Calculations on the (301) surface of MgZr2Ga2 (No. 127) with r2SCAN meta-GGA yield a surface energy of 1.8 J/m2.

Calculations on the (130) surface of BaYCuTe3 (No. 63) with r2SCAN meta-GGA yield a surface energy of 0.3 J/m2.

Calculations on the (111) surface of CaGaP (No. 129) with r2SCAN meta-GGA yield a surface energy of 0.5 J/m2.

With DFT-LDA, we obtain for the (021) surface of TiTe5 (No. 63) a surface energy of 0.2 J/m2.

Calculations on the (100) surface of ordered Ge0.5Si0.5S2 (No. 82) with r²SCAN+rVV10 (remark: may be polar) yield a surface energy of 0.8 J/m2.

Calculations on the (0001) surface of Ta8Ru (No. 148) with r²SCAN+rVV10 yield a surface energy of 3.2 J/m2.

Calculations on the (213) surface of Cu2BeSnTe4 (No. 82) with r²SCAN+rVV10 (remark: may be polar) yield a surface energy of 0.6 J/m2.

Calculations on the (100) surface of ScRhSb (No. 216) with r2SCAN meta-GGA yield a surface energy of 1.3 J/m2.

Calculations on the (20-21) surface of Zr2RuGa3 (P63/mmc) with r²SCAN+rVV10 yield a surface energy of 1.9 J/m2.

Calculations on the (10-12) surface of Mg4Nb2O9 (P-3c1) with r2SCAN meta-GGA yield a surface energy of 1.2 J/m2.

Calculations on the (010) surface of Zr6RuO (No. 26) with r2SCAN meta-GGA yield a surface energy of 1.9 J/m2.

With r2SCAN meta-GGA, we obtain for the (11-2) surface of Cu2HgGeTeS3 (Cm) a surface energy of 0.4 J/m2.